Calculated properties

splitting of surface-bound N₂H₄ into surface-bound NH₂NH and H on the ruthenium (0001) surface already carrying 1.3 cyclopentadienyl ligands per square nanometer, periodic surface cell of 1.59 square nanometres by rev-vdW-DF2 (remark: this method missed its lab check on clean surfaces' barriers) => transition-state energy relative to the adsorbed reactant 0.91 eV, reverse activation barrier from the separately adsorbed products 1.69 eV